With vdW-DF, we obtain for the (001) surface of Au8InSn2 (space group C2/m) (6.4 Å film) a density of states within about 0.2 eV of the Fermi level of 0.389 states/eV per atom.
Calculations on Li2BaMg2Si2 (space group R-3m) with DFT-r2SCAN yield a density of states within about 0.2 eV of the Fermi level of 0.076 states/eV per atom.
With DFT-r2SCAN, we obtain for a (10-10) slab of Sc2ZrAl6 (space group P6/mmm) (13.3 Å thin film) a density of states within about 0.2 eV of the Fermi level of 0.431 states/eV per atom.
Calculations on ZrV2B2 (space group I4/mmm) with DFT-r2SCAN yield a density of states within about 0.2 eV of the Fermi level of 0.452 states/eV per atom.
Calculations on a thin film exposing the (100) face of In8Al (ca. 10 Å thick, outermost indium exchanged for lead) with DFT-PBEsol (remark: doubtful) yield a density of states within about 0.2 eV of the Fermi level of 0.502 states/eV per atom.
Calculations on FeHgO (space group C2/m) with PBEsol+SOC yield a density of states within about 0.2 eV of the Fermi level of 0.617 states/eV per atom, a largest spin moment on one atom of 2.650 μB and a largest orbital moment on one atom, in size of 0.055 μB.
Calculations on a (010) slab of Ca6Pd5Ag (space group Cmmm) (7.4 Å thin film) with DFT (LDA) (remark: doubtful) yield a density of states within about 0.2 eV of the Fermi level of 0.331 states/eV per atom.
With r2SCAN+SOC, we obtain for a (11-20) slab of CaAu2AgAl2 (space group P-3m1) (4.4 Å thin film) (remark: doubtful) a density of states within about 0.2 eV of the Fermi level of 0.598 states/eV per atom.
With TASK, we obtain for a (11-20) slab of SrPdSb (space group P-6m2) (6.8 Å thin film) a density of states within about 0.2 eV of the Fermi level of 0.789 states/eV per atom.
Calculations on PtNiSb4 (space group P2/m) with DFT-r2SCAN yield a density of states within about 0.2 eV of the Fermi level of 0.329 states/eV per atom.
With DFT-HSE06, we obtain for a (100) slab of HfGe2BiO8 (space group I-4m2) (3.4 Å thin film) a density of states within about 0.2 eV of the Fermi level of 0.107 states/eV per atom.
With DFT-PBEsol, we obtain for WPt5 (space group R32) a density of states within about 0.2 eV of the Fermi level of 0.885 states/eV per atom, a shear modulus (Hill average) of 95.52 GPa, a Young's modulus (Hill average) of 259.8 GPa, an elastic constant C11 of 457.8 GPa, an elastic constant C12 of 239.6 GPa and an elastic constant C13 of 227.3 GPa.
With MS-B86bl, we obtain for the (100) surface of SrAg3Ga (space group I4mm) (7.0 Å film) a density of states within about 0.2 eV of the Fermi level of 0.540 states/eV per atom.
Calculations on a (001) slab of CaCo4Sn6 (space group I-42m) (13.9 Å thin film) with DFT-r2SCAN yield a density of states within about 0.2 eV of the Fermi level of 0.559 states/eV per atom.
Calculations on a (010) slab of Mg5Rh6Bi (space group Cmmm) (6.6 Å thin film) with r2SCAN+SOC yield a density of states within about 0.2 eV of the Fermi level of 0.618 states/eV per atom.
With HISS, we obtain for a (100) slab of Sc2In3 (space group P4/m) (17.7 Å thin film) a density of states within about 0.2 eV of the Fermi level of 0.479 states/eV per atom.
With DFT-PBEsol, we obtain for a (110) slab of TiVAl2 (space group P4/mmm) (3.8 Å thin film) a density of states within about 0.2 eV of the Fermi level of 0.810 states/eV per atom, a spin polarisation near the Fermi level of -35.17 % and a largest spin moment on one atom of 0.641 μB.
Calculations on a (11-20) slab of YNiCuZn (space group R3m) (4.1 Å thin film) with DFT (LDA) yield a density of states within about 0.2 eV of the Fermi level of 0.530 states/eV per atom.
With r2SCAN+rVV10, we obtain for VW2Si6 (space group Immm) a density of states within about 0.2 eV of the Fermi level of 0.286 states/eV per atom.
With DFT-PBEsol, we obtain for a (10-10) slab of Mg3RuPd2Sn3 (space group P-62m) (13.1 Å thin film) a density of states within about 0.2 eV of the Fermi level of 0.568 states/eV per atom.
With HSE12, we obtain for a (11-20) slab of MgScIr2Ga2 (space group P-3m1) (6.5 Å thin film) a density of states within about 0.2 eV of the Fermi level of 0.295 states/eV per atom.
Calculations on a 2D slab of PtNb2Te6 (space group C2/m) (2 ML) with DFT-r2SCAN yield a density of states within about 0.2 eV of the Fermi level of 0.243 states/eV per atom.
With DFT-HSE06, we obtain for a (10-10) slab of Ba2Pt4InSn (space group P-3m1) (8.0 Å thin film) (remark: doubtful) a density of states within about 0.2 eV of the Fermi level of 0.305 states/eV per atom.
With DFT-r2SCAN, we obtain for GdCr2Si2 (space group I4/mmm) a density of states within about 0.2 eV of the Fermi level of 0.489 states/eV per atom, a spin polarisation near the Fermi level of -10.80 % and a largest spin moment on one atom of 6.803 μB.
With HSE12, we obtain for a (001) slab of Pd8AuZn2 (space group C2/m) (5.9 Å thin film) a density of states within about 0.2 eV of the Fermi level of 0.354 states/eV per atom.
Calculations on a (100) slab of SrMg2AuGa (space group I4mm) (6.6 Å thin film) with DFT-r2SCAN yield a density of states within about 0.2 eV of the Fermi level of 0.581 states/eV per atom.
With DFT-r2SCAN, we obtain for a (101) slab of La2Au2Al (space group P4/mbm) (10.8 Å thin film) a density of states within about 0.2 eV of the Fermi level of 0.672 states/eV per atom.
With DFT (LDA), we obtain for a 2D slab of TaPtS2Se2 (space group Cm) (2 ML) a density of states within about 0.2 eV of the Fermi level of 0.590 states/eV per atom.
With vdW-DF3-opt2, we obtain for a thin film exposing the (100) face of CaPd2Sn (with a thickness of about 8 Å, orientation given in the ordered crystal's own axes) a density of states within about 0.2 eV of the Fermi level of 0.550 states/eV per atom.
With DFT-PBEsol, we obtain for the (11-20) surface of Mg2YPd4Al (space group R-3m) (9.0 Å film) a density of states within about 0.2 eV of the Fermi level of 0.476 states/eV per atom.
With r2SCAN+SOC, we obtain for a (110) slab of Zr2Ru3PdSi3 (space group Amm2) (7.1 Å thin film) a density of states within about 0.2 eV of the Fermi level of 0.623 states/eV per atom.
Calculations on a thin film exposing the (100) face of YAuCuSi2 (ca. 10 Å thick, outermost gold exchanged for palladium) with DFT-r2SCAN yield a density of states within about 0.2 eV of the Fermi level of 0.315 states/eV per atom.